Calculated properties

We ran mBEEF on C40 TaSi2 (P6422) and found that its density of electronic states g(E) within roughly 0.4 eV on either side of the Fermi level is 0.281 states/eV per atom. We ran rMS-RPBEl on neutral Pd on the Sn site (PdSn) in Pd8AuSn2 (No. 71) (33-atom cell) and found that its density of electronic states g(E) within roughly 0.4 eV on either side of the Fermi level is 0.680 states/eV per atom.